According to r2SCAN+rVV10, one F atom on free-standing graphene with a divacancy whose 4 rim atoms each carry one H (remark: the highest hop lies on one face, not in the crossing) has a zero-point correction to the barrier for crossing the sheet from where the species lands of -0.04 eV.